the transition state in the aqueous cleavage of the Ge-H bond of GeH(SiH3)2-H (a cluster model of SiGe) by HF2⁻ with NH4⁺, 3 further explicit waters, etchant at 1 mol/L, its parts already together, direct path with no adduct; at this point: Ge-F forms, Ge-H breaks and H transfer by ωB97M-V/SMD//B3LYP-D4 => Ge-H Wiberg bond order (bond to the leaving group) 0.40, intrinsic atomic orbital charge on the central Ge 0.34 e, intrinsic atomic orbital charge on the leaving H -0.23 e, Ge-F Wiberg bond order (forming bond) 0.30